Crystal; Space group; Case; Functional; Remark; Result
TiSi2O6; C2; Ag substituting for Ti, 1 in 4; HSE06+D3(BJ)-ATM; -; "calculated widest gap near the Fermi level 3.028 eV; calculated gap between filled and empty levels 0.799 eV; net spin moment of the cell 1 μB; largest spin moment on one atom 0.288 μB"
CdSnAs2; R-3m; (11-20) surface, 8.0 Å film; rSCAN; doubtful: it includes the strain energy of another functional's geometry; surface energy 0.50 J/m²
In2GaP2Sb; P3m1; (11-20) surface, 6.4 Å film; HSE06 hybrid DFT; -; calculated band gap 1.06 eV
VWS2Se2; No. 156; neutral Se-on-W antisite defect (Se(W)), 24 atoms/cell; PBE+D3(BJ); -; "density of states within about 0.4 eV of the Fermi level 0.471 states/eV per atom; spin polarisation near the Fermi level -12.66 %; net spin moment of the cell 2.876 μB; largest spin moment on one atom 0.615 μB"
Ti2Zr; No. 191; neutral Ti-on-Zr antisite defect (TiZr), 36 atoms/cell; DFT (PBE); -; density of states within about 0.4 eV of the Fermi level 1.156 states/eV per atom
dhcp Al; P63/mmc; (0001) surface, 7.0 Å film; WC; doubtful; density of states within about 0.2 eV of the Fermi level 0.301 states/eV per atom
ordered AgIn0.5Ga0.5Se2; No. 82; -; r2SCAN meta-GGA; -; "lattice constant a 6.079 Å; lattice constant c 11.45 Å; density 5.619 g/cm³; mean distance to the nearest neighbour 2.504 Å; shortest distance between two atoms 2.423 Å"
SnCuAg2; No. 31; (100) face, film 9.2 angstroms in thickness; vdW-DF; -; density of states within about 0.2 eV of the Fermi level 0.232 states/eV per atom
ordered Sn0.5Ge0.5Se0.5Te0.5; No. 160; (11-20) face, film 4.2 angstroms in thickness; DFT-LDA; doubtful: it includes the strain energy of another functional's geometry; surface energy 0.40 J/m²
Sn2ZnNi; No. 164; (10-10) face, film 10.8 angstroms in thickness; DFT (PBE); -; density of states within about 0.2 eV of the Fermi level 0.444 states/eV per atom
alpha-SnSe; Pnma; sheet, 4 layers; rev-vdW-DF2; doubtful; hole mass (harmonic mean over directions) 0.273 m_e
AlInZnO4; No. 74; neutral In vacancy (VIn), 28-site supercell, all Δμ = 0 relative to the elemental phases; PET-OMat-S (machine-learned potential); -; formation energy 7.36 eV
SnSb2S2Te2; -; sheet, under -0.5% of biaxial strain in its plane; HSE06 hybrid DFT; doubtful; ionization potential 4.66 eV
Nb2TaN3; No. 189; (10-10) face, film 8.9 angstroms in thickness; DFT (PBE); -; surface energy 2.54 J/m²
SnMgSTe; No. 160; As incorporated on the S sublattice (AsS), 1 out of 13; DFT-LDA; -; substitution energy 1.36 eV
ordered W0.5Mo0.5Se2; No. 59; freestanding sheet, 1-layer; HSE06@PBE; -; ionization potential 5.32 eV
SnOS; No. 198; (001) face, film 8.6 angstroms in thickness; HSE06@PBE; -; calculated band gap 1.59 eV
NbTiSi2; No. 71; -; DFT (PBE); -; volume 15.3 Å³ per atom
boehmite (HAlO2); No. 36; freestanding sheet, 3 ML; MACE-MPA-0+D3(BJ) (machine-learned potential); -; cleavage energy 1.09 J/m²
NbTaO5; No. 11; (010) face, film 5.7 angstroms in thickness; r2SCAN+D3(BJ)-ATM; -; calculated band gap 2.92 eV
Al4NiTi; No. 38; -; DFT (PBEsol); -; "lattice constant a 3.820 Å; lattice constant b 3.923 Å; lattice constant c 11.51 Å"
ordered Ge0.25Si0.75O2; No. 65; Al incorporated on the Si sublattice (AlSi) (site 1 of 2), 1 out of 6; DFT (PBEsol); -; "calculated widest gap near the Fermi level 3.869 eV; calculated gap between filled and empty levels 0.000 eV"
ordered Al0.125Ga0.875N; No. 156; -; DFT (PBE); doubtful: it includes the strain energy of another functional's geometry; energy of mixing from GaN and AlN in the P63mc structure 0.973 meV/atom
SnAgCu2; No. 225; -; PET-OMat-S (machine-learned potential); -; volume 16.1 Å³ per atom
AlGaIn4P6; No. 1; -; DFT (PBEsol); -; "lattice constant a 4.049 Å; lattice constant b 8.098 Å; lattice constant c 9.087 Å"
Al5GaSb5As; No. 25; -; DFT (PBE); -; calculated band gap 0.63 eV
IrTiO4; No. 65; neutral O vacancy (VO) (next to 2 Ir and 1 Ti), 24-site supercell, all Δμ = 0 relative to the elemental phases; DFT (PBEsol); -; formation energy 3.71 eV
BaCdPF; P4/nmm; (100) surface, 6.4 Å film; SevenNet-l3i5 (machine-learned potential); -; surface energy 0.53 J/m²
Al3P2As; No. 44; (010) face, film 17.8 angstroms in thickness; DFT (PBE); -; surface energy 0.89 J/m²
Si6GeC5; No. 6; -; PW91; doubtful: it includes the strain energy of another functional's geometry; energy of mixing from SiGe and SiC in the Pm structure -35.56 meV/atom
monoclinic NaOH; P21/m; (010) surface, 6.7 Å film; HSE06@PBE; -; ionization potential 5.61 eV
CoNi3GeSi3; Pm; -; DFT (PBEsol); -; "lattice constant a 5.184 Å; lattice constant b 3.270 Å; lattice constant c 5.678 Å"